Computed values

Cs2Rh2NiS4 (Cmme) by DFT (PBEsol) → energy relative to the Fmmm order -14.94 meV/atom
Nb2Ni (Cmmm), Amm2 order by hybrid DFT (HSE06) (remark: doubtful: it includes the strain energy of another functional's geometry) → energy relative to the Fmmm order 116.9 meV/atom